Simulation summary

Sc2CoAl3 (P63/mmc) by AM05 → N(E) within ~0.4 eV of EF 0.771 states/eV per atom
AuAg2In (#119), (100) slab, d_slab = 4.2 Å by r2SCAN meta-GGA → E_vac − EF 4.3 eV
scandium monogermanide (ScGe) (#62), neutral native Ge interstitial, 32-atom simulation cell, Sc-rich chemical potentials by GGA-PBEsol → E_f 4.8 eV
CoCu2 (#10), (001) slab, d_slab = 12.3 Å by HSE06 hybrid DFT → N(E) within ~0.2 eV of EF 0.283 states/eV per atom, spin polarization ratio near the Fermi energy -26.18 %, maximum local spin moment 2.190 Bohr magnetons
Ir4CuAl5 (#123) by OFR2 → calculated band gap 0.0 eV
Be2Zn3SSe4 (#8), neutral vacancy on the Be sublattice (next to 2 S and 2 Se), 30-atom host supercell, chemical potentials taken from the elemental phases by SevenNet-l3i5 (machine-learned potential) → E_f 3.1 eV
Mn3CuFe2Ge6 (#12) by r2SCAN meta-GGA → average distance between Mn and its 10 nearest neighbours 2.521 Å, average distance between Cu and its 10 nearest neighbours 2.539 Å
Ca2RhGeSn (#12), neutral vacancy on the Rh sublattice, cell size N_atoms = 30 by GGA-PBEsol → N(E) within ~0.4 eV of EF 0.505 states/eV per atom
Hf3Ta2S5Se5 (#156), neutral vacancy on the Ta sublattice (site 1 of 2), cell size N_atoms = 45 by OFR2 → N(E) within ~0.4 eV of EF 0.241 states/eV per atom
Ti2Ni2GeSi (#26), (010) slab, d_slab = 21.1 Å by HISS (remark: doubtful: it includes the strain energy of another functional's geometry) → surface energy per unit area 2.7 J/m2
strontium digermanide (SrGe2) (#62), neutral vacancy on the Ge sublattice (site 2 of 3), cell size N_atoms = 24 by RS-DDH → calculated electronic gap between occupied and empty levels 0.174 eV, total magnetization of the cell 2 Bohr magnetons, maximum local spin moment 0.151 Bohr magnetons
GaBAl6N4As4 (#1) by r2SCAN meta-GGA → energy of mixing ΔE_mix (reference states: GaAl3N2As2 and BAl3N2As2, both in space group Cm) -0.226 meV/atom
Ga4P3As (Cmc21), Si substituting for As, 1 in 4 by r2SCAN meta-GGA → ΔE_sub 1.8 eV
PrMnSi (P4/nmm), (100) surface, 3.9 Å film by v2-sregTM → magnetization M 1.8 μB/atom
LaAu2Ge2 (I4/mmm), Cu substituting for Au, 1 in 10 by r2SCAN meta-GGA → N(E) within ~0.4 eV of EF 0.274 states/eV per atom
CaAg2Cu9 (#12), neutral vacancy on the Cu sublattice (site 2 of 3), cell size N_atoms = 36 by r²SCAN+SOC → N(E) within ~0.4 eV of EF 0.310 states/eV per atom